Computed values

According to HISS, an extra Br atom at the dangling bond of a C atom bound to three Si atoms near the interface of SiO<sub>2</sub> on the (0001) and (000-1) faces of 4H-SiC (0.9 Å into the 4H-SiC from interface 2, the C face, (000-1), of 4H-SiC against SiO2) (remark: one site in one model; a lower structure may be missing; its depth differs with its charge; the same calculation in HSE06 missed its lab check) has a defect level (+1/0) above E<sub>V</sub> of 4H-SiC of 0.02 eV.